Calculated properties

PBEsol run on Sc5AlN6 [P3m1], on the lattice of In5AlN6 finished: computed VBM–CBM gap = 2.76 eV
PBE0@PBE run on Cs6OCl4 [R-3c], -1.6% uniaxial strain along [11-20] finished: computed VBM–CBM gap = 4.48 eV
WC run on Ti₆VSiC₄ [P6̄m2], (101̄0) biaxial strain, ε = +3% finished: computed VBM–CBM gap = 0.00 eV
r2SCAN run on Hg₃SeTe₂ [Imm2], with the lattice vectors of Cd₃SeTe₂ finished: computed VBM–CBM gap = 0.00 eV
HSE06@PBE run on GeSb₂Te₄, nanosheet finished: computed VBM–CBM gap = 0.68 eV
LDA run on PbAl₂HfO₆ (lead aluminum hafnium oxide) [P4/mmm] finished: computed VBM–CBM gap = 2.20 eV
PBEsol run on Pd₃PtGe₂Ga₂ [Pm] finished: computed VBM–CBM gap = 0.00 eV
GW (G0W0@PBEsol) run on cubic BaZrO₃ [Pm3̄m], (001) biaxial strain, ε = +1.5% finished: computed VBM–CBM gap = 4.53 eV [measured: unstrained BaZrO3 (cubic perovskite, Pm-3m): band gap = 5.3 eV]
PBEsol run on Fe-Co compound FeCo₇ [P4/mmm], -1.5% [100] uniaxial strain, lateral dimensions fixed finished: computed VBM–CBM gap = 0.00 eV
TPSS run on TiSi (titanium silicide) [Fm3̄m] finished: computed VBM–CBM gap = 0.00 eV [measured: TiSi (Pnma): band gap = 0 eV (metallic, no gap)]
HSE06@PBE run on Na₂Zn₂CSe [P4mm], +2.4% [001] uniaxial strain, lateral dimensions fixed finished: computed VBM–CBM gap = 1.16 eV
LDA run on Ge2InGaTe5 [P3m1], at 1 GPa finished: computed VBM–CBM gap = 0.00 eV